Simulation summary

r2SCAN+rVV10 predicts that β-Si3N4(0001) with 6.0 OH and 6.0 NH per nm², after F-for-OH exchange at 6.0 per nm² (A = 1.50 nm² per surface cell) (remark: the starting surface has a lower form) has a shift of the vacuum level from the unmodified surface (against the potential deep in the slab) of -0.33 eV.
HSE06//r2SCAN+rVV10 gives a rearranged form of fluorinated β-Ga2O3(010), with terminal F and bridging F, after replacing 1.5 O per nm² by 2 F each (A = 1.37 nm² per surface cell) a shift of the vacuum level from the unmodified surface (against the potential deep in the slab) of -0.26 eV.
rev-vdW-DF2//r2SCAN+rVV10 predicts that initially clean monoclinic HfO2(-111) with 1.5 O per nm² each replaced by 2 Br (A = 1.31 nm² per surface cell) has a shift of the vacuum level from the unmodified surface (against the potential deep in the slab) of 0.62 eV.
r2SCAN+rVV10 gives Si(111):H with one H on every top-layer Si atom, plus 1.7 adsorbed H per nm² (A = 1.15 nm² per surface cell) (remark: a rebuilt layer, which a real surface needn't reach; this method missed its lab check on level shifts) a shift of the vacuum level from the unmodified surface (against the potential deep in the slab) of 0.13 eV.
RPBE//r2SCAN+rVV10 predicts that 4H-SiC(0001), with one H on each top Si atom, after adsorbing 6.1 HF per nm² (A = 0.98 nm² per surface cell) (remark: a rebuilt layer, which a real surface needn't reach; on the hexagonally stacked one of this polytype's two terraces; r2SCAN+rVV10 missed its lab check on level shifts) has a shift of the vacuum level from the unmodified surface (against the potential deep in the slab) of 0.68 eV.
r2SCAN+rVV10 predicts that an initially bare amorphous InGaZnO4 slab with 3.4 O/nm² removed and 2 Br added in place of each (A = 1.16 nm² per surface cell) (remark: a rebuilt layer, which a real surface needn't reach; one patch of a glass that a learned potential made) has a shift of the vacuum level from the unmodified surface (against the potential deep in the slab) of 0.20 eV.
rev-vdW-DF2//r2SCAN+rVV10 gives fluorinated α-Al2O3 (0001) surface, bridging F density 15.3 nm⁻², following replacement of 2.9 O nm⁻² at 2 F per O (A = 1.37 nm² per surface cell) (remark: a rebuilt layer, which a real surface needn't reach) a shift of the vacuum level from the unmodified surface (against the potential deep in the slab) of 1.00 eV.
HSE06//r2SCAN+rVV10 predicts that α-cristobalite SiO2(101) with 4.9 Q3 silanols per nm² before adsorption, after taking up 2.5 HCl per nm² (A = 1.63 nm² per surface cell) has a shift of the vacuum level from the unmodified surface (against the potential deep in the slab) of 0.77 eV.
RPBE//r2SCAN+rVV10 predicts that the initially bare bixbyite In2O3(111) surface at an adsorbed HBr coverage of 5.1 nm⁻² (A = 1.78 nm² per surface cell) (remark: a rebuilt layer, which a real surface needn't reach) has a shift of the vacuum level from the unmodified surface (against the potential deep in the slab) of 1.18 eV.
r2SCAN+rVV10 predicts that germanium (100) surface, initially bare with p(2×2) buckled dimers, with 9.4 × 10¹⁴ H atoms/cm² adsorbed (A = 1.28 nm² per surface cell) (remark: a rebuilt layer, which a real surface needn't reach; this method missed its lab check on level shifts) has a shift of the vacuum level from the unmodified surface (against the potential deep in the slab) of -0.20 eV.
rev-vdW-DF2//r2SCAN+rVV10 predicts that HF-exposed hydroxylated m-ZrO2(-111) (starting surface 4.5 bridging OH/nm², HF uptake 0.8 per nm²) (A = 1.33 nm² per surface cell) (remark: a rebuilt layer, which a real surface needn't reach) has a shift of the vacuum level from the unmodified surface (against the potential deep in the slab) of 0.09 eV.
HSE06//r2SCAN+rVV10 predicts that the initially bare bixbyite Y2O3(111) surface at an adsorbed HF coverage of 9.3 nm⁻² (A = 1.94 nm² per surface cell) (remark: a rebuilt layer, which a real surface needn't reach) has a shift of the vacuum level from the unmodified surface (against the potential deep in the slab) of -0.28 eV.
RPBE//r2SCAN+rVV10 predicts that initially bare MgO(100), after adsorbing 5.7 HCl per nm² (1.41 nm² cell) (remark: a rebuilt layer, which a real surface needn't reach) has a shift of the vacuum level from the unmodified surface (against the potential deep in the slab) of 2.53 eV.
rev-vdW-DF2//r2SCAN+rVV10 predicts that single-layer MoS2 with 2.9 adsorbed H atoms per nm² (A = 1.40 nm² per surface cell) has a shift of the vacuum level from the unmodified surface (against the potential deep in the slab) of -0.12 eV.
rev-vdW-DF2//r2SCAN+rVV10 predicts that GaN(0001) having three Ga–OH and one Ga–H2O per four top-layer Ga atoms, with 5.7 Ga–OH per nm² then converted to Ga–Cl (A = 1.05 nm² per surface cell) (remark: a rebuilt layer, which a real surface needn't reach; the polar slab has an unscreened field; the starting surface has a lower form) has a shift of the vacuum level from the unmodified surface (against the potential deep in the slab) of 0.81 eV.
RPBE//r2SCAN+rVV10 gives the clean (110) surface of InP following HBr adsorption to a coverage of 2.0 molecules/nm² (A = 1.47 nm² per surface cell) (remark: r2SCAN+rVV10 missed its lab check on level shifts) a shift of the vacuum level from the unmodified surface (against the potential deep in the slab) of 0.72 eV.
rev-vdW-DF2//r2SCAN+rVV10 gives initially bare rutile SnO2(110), after adsorbing 4.7 HCl per nm² (1.29 nm² cell) (remark: sensitive to the slab's thickness) a shift of the vacuum level from the unmodified surface (against the potential deep in the slab) of 0.00 eV.
rev-vdW-DF2//r2SCAN+rVV10 predicts that a rutile-type TiO2(110) slab with 5.2 HBr per nm² adsorbed on its originally bare surface (A = 1.15 nm² per surface cell) (remark: sensitive to the slab's thickness) has a shift of the vacuum level from the unmodified surface (against the potential deep in the slab) of 0.10 eV.
RPBE//r2SCAN+rVV10 predicts that AlN(10-10), with one NH2 on each top Al and one H on each top N, after adsorbing 1.1 HF per nm² (A = 0.93 nm² per surface cell) has a shift of the vacuum level from the unmodified surface (against the potential deep in the slab) of 0.06 eV.
rev-vdW-DF2//r2SCAN+rVV10 gives Si0.5Ge0.5(100)-(2×1), with one H on each dimer atom, after replacing 0.8 H per nm² by I (1.23 nm² cell) (remark: one random arrangement of the alloy; r2SCAN+rVV10 missed its lab check on level shifts) a shift of the vacuum level from the unmodified surface (against the potential deep in the slab) of 0.28 eV.
RPBE//r2SCAN+rVV10 predicts that a rearranged form of fluorinated wurtzite ZnO(10-10), with F, after adsorbing 6.0 HF per nm² (1.34 nm² cell) (remark: a rebuilt layer, which a real surface needn't reach) has a shift of the vacuum level from the unmodified surface (against the potential deep in the slab) of -0.39 eV.
r2SCAN+rVV10 gives H/diamond(100), coverage 2.0 H nm⁻², adsorbed on the clean 2×1 reconstruction with symmetric dimers (A = 1.01 nm² per surface cell) (remark: r2SCAN+rVV10's magnetism here may be an artefact; this method missed its lab check on level shifts) a shift of the vacuum level from the unmodified surface (against the potential deep in the slab) of -0.37 eV.